At the HSE06 level, the (001) surface of MnSe2O5 (space group C2/c) (7.6 Å film) shows a magnetic moment of 0.62 Bohr magnetons per atom.